Calculated properties

- Ta2WN3 [P-62m]: PBE bulk modulus 314 GPa
- ordered Si₀.₅Ge₀.₅ [P3m1], at p = 3 GPa: GW (G0W0 from PBE) calculated band gap 0.7 eV [expt.: Si0.5Ge0.5 (alloy, amorphous): optical gap = 1.43 eV (film, hydrogenated a-Si,Ge:H, about 50 at.% Ge, magnetron sputtered, Tauc plot)]